Simulation summary

| Compound | Symmetry | System | Theory | Remark | Result |
|---|---|---|---|---|---|
| CaPtZn3 | Cmcm | - | PET-OMAD-S (machine-learned potential) | - | lowest optical phonon at the zone centre (negative if imaginary) 46.36 cm⁻¹ |
| orthorhombic Pd6 Y1 Zn5(010) slab | Cmmm | 18.5 Å thick | r2SCAN | - | surface energy 1.5 J/m² |
| Pd2AsTe | P21/c | (010) surface, 9.7 Å film | AM05 | - | work function 4.7 eV |
| rhombohedral ordered In₀.₂Al₀.₈P₀.₈As₀.₂(112̄0) slab | R3m | 5.9 Å thick | r2SCAN | - | electron affinity 4.9 eV |
| rhombohedral ordered CdS₀.₆Te₀.₄ | R3m | Cl_S center (site 2 of 3), 1 in every 12 substituted | r2SCAN | - | computed gap between filled and empty levels 0.000 eV |
| rhombohedral ordered In₀.₂₅Ga₀.₇₅P₀.₅As₀.₅ | R3m | - | HSE06 | - | computed widest gap near the Fermi level 1.049 eV; computed gap between filled and empty levels 1.049 eV |
| tetragonal Ag3 Sc2 | I4/mmm | - | PBEsol | - | bulk modulus 98 GPa |
| TiRh | - | (001) film, about 8 Å thick, with Ni for the outermost Rh | HSE06 | - | work function 4.2 eV |
| NaNiAsO4 | R-3 | Cl substituting for O (3-fold site), 1 in 24 | PBEsol | - | net spin moment of the cell 11 μB; largest spin moment on one atom 1.559 μB |
| monoclinic Ge2 Sn1 Te3 | Cm | Li_Ge center (site 4 of 4), 1 in every 12 substituted | HSE06 | - | computed widest gap near the Fermi level 0.718 eV; computed gap between filled and empty levels 0.000 eV |
| trigonal Ag2 La6 Zn1 | P3̄m1 | - | PET-MAD-S 1.6 (machine-learned potential) | - | bulk modulus 37 GPa |
| Sr2AlBiO6 | I4/m | (100) surface, 8.3 Å film | LDA | - | ionization potential 5.7 eV |
| Ag2SiTe3 | Cc | (010) surface, 6.6 Å film | r2SCAN | - | electron affinity 5.1 eV |
| rhombohedral Cu3 Rh1 Zr4 | R3̄m | V_Zr⁰ center (14-fold site), 32-atom host supercell, chemical potentials taken from the elemental phases | HSE06 | doubtful: it includes the strain energy of another functional's geometry | formation energy 1.9 eV |
| monoclinic Al1 Ga2 Sr2 | C2/m | Ge_Ga center (9-fold site), 1 in every 12 substituted | HSE06 | - | density of states within about 0.4 eV of the Fermi level 0.373 states/eV per atom |
| YNiP2 | I-4m2 | (100) surface, 5.7 Å film | PBEsol | - | work function 3.9 eV |
| monoclinic Co1 Mo5 Nb6 | C2/m | - | r2SCAN-L | - | density of states within about 0.4 eV of the Fermi level 0.696 states/eV per atom |
| tetragonal Ga1 Ni1 Zn1 | P4₂/mmc | Zn_Ni⁰ center, supercell size: 24 atoms | r2SCAN | - | mean outward shift of the defect site's first shell of neighbours 0.040 Å; largest shift of a host atom 0.085 Å |
| rhombohedral ordered Cd₀.₂₅Zn₀.₇₅Te(112̄0) slab | R3m | 6.5 Å thick | PET-OMat-S (machine-learned potential) | - | surface energy 0.2 J/m² |
| CaLa2RuO6 | P21/c | Sn substituting for Ca, 1 in 4 | r2SCAN | - | net spin moment of the cell 6 μB; largest spin moment on one atom 1.242 μB |
| Mn1 Si1 Sr1 | - | (100) surface slab, ≈10-Å-thick layer with the outermost Sr substituted by La, indices in the ordered crystal's lattice basis | HSE12 | doubtful | work function 2.9 eV |
| Ni3Ge | Pmmn | (100) surface, 8.1 Å film | TASK | - | work function 4.6 eV |
| wurtzite indium monobismuthide | - | Sn_Bi center, 1 in every 18 substituted | vdW-DF-cx | doubtful: it includes the strain energy of another functional's geometry | substitution energy 0.2 eV |
| tetragonal ordered Ba₀.₈Ca₀.₂F₂ | I4/m | - | LDA | - | computed widest gap near the Fermi level 6.328 eV; computed gap between filled and empty levels 6.328 eV |